Compound & Theory & Remark & Nearest surface Ir distance from adsorbate Al [Å] & Shortest aluminum-aluminum bond from adsorbate to surface [Å] & Nearest surface Ir distance from adsorbate H [Å] & Al–Cl bond distance in the adsorbate [Å] \\
\hline
AlH$_{2}$Cl adsorbate on the Al/Ir-terminated IrAl(110) facet & rev-vdW-DF2 & a bond is so stretched that an adsorbate may be little more than its pieces & 2.43 & 2.81 & 1.64 & 2.09 \\